Calculated properties

K$_3$Ta$_2$BiO$_9$ in P$\bar{3}$m1, #164, under biaxial strain of +2.25% in the (0001) plane, other dimensions fixed; mBJ; calculated band gap: 2.04 eV
K$_2$AlH$_5$ in P4/mmm, #123; DFT-HSE06; elastic constant C13: 10.46 GPa; elastic constant C33: 63.32 GPa; elastic constant C44: 15.10 GPa; Poisson's ratio (Hill average): 0.211; longitudinal speed of sound in a polycrystal: 5.284 km/s; transverse speed of sound in a polycrystal: 3.199 km/s
Ti2SSeTe2 in Pm, #6, on the lattice of Hf2SSeTe2; HSE06+D3(BJ) (remark: doubtful: the gap is so narrow that the bands may be crossed or inverted); calculated smallest direct gap: 0.257 eV
Ba$_2$ScAlO$_5$ in Imma, #74; DFT-PBEsol; static dielectric constant: 18.5
InAl$_4$SbAs$_4$ in Imm2, #44, under biaxial strain of +1.5% in the (001) plane, other dimensions fixed; DFT-r2SCAN; lowest optical phonon at the zone centre (negative if imaginary): 55.48 cm⁻¹
In$_6$N$_3$PAs$_2$ in P31m, #157, under 4 GPa; DFT-HSE06; calculated band gap: 0.00 eV
CsScTe$_2$ in P6$_3$/mmc, #194; DFT-PBEsol; volume: 34.5 Å³ per atom
BeZn$_3$S$_4$ in P$\bar{4}$3m, #215; WC; calculated band gap: 2.64 eV
Co$_4$Ti$_3$Al in Im$\bar{3}$m, #229; PET-OMat-S (machine-learned potential); formation energy: -0.48 eV per atom
TiCu$_4$Al in Cmmm, #65; DFT-HSE06; density of states within about 0.2 eV of the Fermi level: 0.233 states/eV per atom
ordered ZnTe$_{0.75}$Se$_{0.25}$ in Amm2, #38; WC; calculated smallest direct gap: 0.793 eV
yttrium digermanate in C2/m, #12, under biaxial strain of +2% in the (001) plane, other dimensions fixed; DFT-PBEsol; energy relative to the unstrained cell: 9.424 meV/atom; mean in-plane stress, positive in tension: 5.544 GPa
Hf$_2$NbMo$_3$ in R$\bar{3}$m, #166; OFR2; volume: 18.0 Å³ per atom
Ti$_4$ZrRh in P4/mmm, #123; DFT-PBEsol; elastic constant C33: 152.1 GPa; elastic constant C44: 63.32 GPa; Drude plasma energy (mean over directions): 4.088 eV; Drude plasma energy (in the basal plane): 4.629 eV; Drude plasma energy (along c): 2.700 eV; resistivity times mean free path, ρλ (mean over directions): 10.29 10⁻¹⁶ Ω m²
In$_3$GaP$_3$As in Amm2, #38, under biaxial strain of +3% in the (001) plane; SevenNet-0 (machine-learned potential) (remark: without LO-TO splitting); highest zone-center phonon: 306 cm⁻¹
KTlPdClBr$_3$ in Pm, #6; SCAN+rVV10 (remark: doubtful); hole mass (harmonic mean over directions): 1.961 m_e
TiW in Pmm2, #25; DFT-HSE06; calculated band gap: 0.00 eV
KAgSe in P6$_3$/mmc, #194; DFT-r2SCAN; calculated smallest direct gap: 0.547 eV
ScGa$_3$Al$_2$ in P$\bar{3}$m1, #164; DFT-r2SCAN (remark: doubtful); Drude plasma energy (mean over directions): 4.368 eV; Drude plasma energy (in the basal plane): 4.844 eV; resistivity times mean free path, ρλ (mean over directions): 24.72 10⁻¹⁶ Ω m²; resistivity times mean free path, ρλ (along c): 36.42 10⁻¹⁶ Ω m²
YGa$_3$ in Pm$\bar{3}$m, #221, in the unit cell of YAl$_3$; DFT-PBEsol; density of states within about 0.2 eV of the Fermi level: 0.401 states/eV per atom; mean Fermi velocity: 7.724 10⁵ m/s
HgBeC$_4$N$_4$S$_4$ in I$\bar{4}$, #82; r2SCAN+SOC; formation energy: -0.09 eV per atom
TiCo2P2 in P-3m1; DFT-PBEsol; resistivity times mean free path, ρλ (in the basal plane): 12.17 10⁻¹⁶ Ω m²; resistivity times mean free path, ρλ (along c): 9.710 10⁻¹⁶ Ω m²; Poisson's ratio (Hill average): 0.303; longitudinal speed of sound in a polycrystal: 7.173 km/s; transverse speed of sound in a polycrystal: 3.815 km/s; elastic Debye temperature: 545.2 K
B19 TiPt in Pmma, #51; BEEF-vdW; density of states within about 0.2 eV of the Fermi level: 1.095 states/eV per atom; mean Fermi velocity: 3.196 10⁵ m/s
SC16 gallium monoarsenide in Pa$\bar{3}$, #205; HISS; calculated smallest direct gap: 0.336 eV; vs experiment: GaAs (F-43m): band gap 1.43 eV (bulk)
Ba$_2$SrSeO$_6$ in Fm$\bar{3}$m, #225; GW (G₀W₀@r2SCAN); calculated smallest direct gap: 5.122 eV
bromine(V) fluoride in Cmc2$_1$, #36; G0W0+BSE; binding energy of the lowest direct exciton: 3.191 eV; energy of the lowest bright exciton: 4.543 eV; refractive index at 589 nm with excitons: 1.560
Ca$_3$MgF$_8$ in Immm, #71; DFT-r2SCAN; calculated band gap: 7.53 eV
AlRhF6 in R-3; AM05; volume: 11.2 Å³ per atom
CaVZnF6 in P312, on the lattice of SrVZnF6; DFT-HSE06; magnetic moment: 0.33 μB per atom
AuO2F6 in P-1, at 2 GPa; rVV10; magnetic moment: 0.11 μB per atom
CaPd$_2$As$_3$P in Imm2, #44; PET-MAD-S 1.6 (machine-learned potential); elastic Debye temperature: 204.5 K
FrPtO2 in Cmcm; DFT-HSE06; density of states within about 0.4 eV of the Fermi level: 0.382 states/eV per atom